Calculations on Te substituting for I (site 3 of 3) in Ba4PI5 (P-1) (1 in 15) with r2SCAN meta-GGA yield a total spin moment m_s of the cell of 1 μ_B.
With r2SCAN meta-GGA, we obtain for Au at the Cu position (AuCu) in GeCu2O4 (C2/c) (1/8 substitution) (remark: doubtful: the moment doesn't fit the electron count, so bands are partly filled on this k-mesh) a total spin moment m_s of the cell of 1.84 μ_B and a max. atomic spin moment m_s of 0.680 μ_B.
With mBEEF, we obtain for Bi at the Se position (BiSe) (site 1 of 2) in Zr3HfS6Se2 (Cm) (doped with 12.5% bismuth) (remark: doubtful: the moment doesn't fit the electron count, so bands are partly filled on this k-mesh) a total spin moment m_s of the cell of 0.667 μ_B and a max. atomic spin moment m_s of 0.160 μ_B.
Calculations on Pb substituting for Tl in Na2AgTlCl6 (R3) (1 in 4) with AM05 (remark: doubtful) yield a total spin moment m_s of the cell of 0.001 μ_B and a max. atomic spin moment m_s of 0.000 μ_B.
Calculations on a neutral H interstitial in BaIrSbO6 (P312) (27-atom cell) with r2SCAN+D3(BJ)-ATM yield a total spin moment m_s of the cell of 5 μ_B and a max. atomic spin moment m_s of 0.928 μ_B.
With TM, we obtain for Re at the Ti position (ReTi) in tetragonal strontium titanate (1/8 substitution) a total spin moment m_s of the cell of 3 μ_B and a max. atomic spin moment m_s of 1.857 μ_B.
Calculations on Au at the Mg position (AuMg) in melilite-type strontium magnesium disilicate (1/4 substitution) with r2SCAN+D3(BJ)-ATM yield a total spin moment m_s of the cell of 1 μ_B and a max. atomic spin moment m_s of 0.326 μ_B.
With DFT (PBEsol), we obtain for Pb at the In position (PbIn) in Al5InSb6 (P3m1) (1/4 substitution) (remark: doubtful: the moment doesn't fit the electron count, so bands are partly filled on this k-mesh) a total spin moment m_s of the cell of 0.556 μ_B and a max. atomic spin moment m_s of 0.066 μ_B.
Calculations on Ni at the Co position (NiCo) in CoNbSi (F-43m) (1/16 substitution) with DFT (PBEsol) (remark: doubtful) yield a total spin moment m_s of the cell of 0.444 μ_B and a max. atomic spin moment m_s of 0.034 μ_B.
With EV93, we obtain for Sb at the vanadium position (Sb_V) in V2HfO6 (C2/m) (1/6 substitution) a total spin moment m_s of the cell of 3.997 μ_B and a max. atomic spin moment m_s of 0.970 μ_B.
With r2SCAN meta-GGA, we obtain for Ga substituting for Mg in MgAu2F8 (P21/c) (1 in 4) a total spin moment m_s of the cell of 1 μ_B and a max. atomic spin moment m_s of 0.112 μ_B.
With HSE06 hybrid DFT, we obtain for the neutral Li interstitial (Li_i) in AlIn5Sb6 (P3m1) (simulation box of 36 atoms) (remark: doubtful) a total spin moment m_s of the cell of 0.000 μ_B and a max. atomic spin moment m_s of 0.000 μ_B.
Calculations on Mg8C8GeN15 (C2/m) (far pair) with DFT (PBEsol) yield a total spin moment m_s of the cell of 2 μ_B, a max. atomic spin moment m_s of 0.086 μ_B and a defect pairing energy (negative when pairing is favourable) of 0.015 eV.
With r2SCAN meta-GGA, we obtain for Ir at the Co position (IrCo) (site 7 of 7) in Co7Fe5 (P3m1) (doped with 14.3% iridium) (remark: doubtful: the result may owe much to the strain of another method's geometry) a total spin moment m_s of the cell of 23.77 μ_B and a max. atomic spin moment m_s of 2.758 μ_B.
With DFT (PBEsol), we obtain for As at the O position (AsO) in ilmenite-type magnesium titanate (1/24 substitution) a total spin moment m_s of the cell of 1 μ_B and a max. atomic spin moment m_s of 0.352 μ_B.
With vdW-DF, we obtain for a neutral Ba vacancy defect (VBa) in Ba2CN2Br2 (C2/m) (simulation box of 28 atoms) a total spin moment m_s of the cell of 2 μ_B and a max. atomic spin moment m_s of 0.401 μ_B.